Within r2SCAN+rVV10, monoclinic Ba2Hf3S8 in C2/m is found to have a vibrational free energy F_vib at T = 50 K of 34 meV atom⁻¹, a vibrational free energy F_vib at T = 100 K of 29 meV atom⁻¹, a vibrational free energy F_vib at T = 200 K of 10 meV atom⁻¹, a vibrational free energy F_vib at T = 298 K of -20 meV atom⁻¹, a vibrational free energy F_vib at T = 600 K of -153 meV atom⁻¹ and a vibrational free energy F_vib at T = 1000 K of -389 meV atom⁻¹. Ba2MnO3 in C2/c was studied in r2SCAN+U, where its vibrational free energy F_vib at T = 50 K equals 41 meV atom⁻¹, its vibrational free energy F_vib at T = 100 K equals 37 meV atom⁻¹, its vibrational free energy F_vib at T = 200 K equals 21 meV atom⁻¹, its vibrational free energy F_vib at T = 298 K equals -6 meV atom⁻¹, its vibrational free energy F_vib at T = 600 K equals -128 meV atom⁻¹ and its vibrational free energy F_vib at T = 1000 K equals -348 meV atom⁻¹.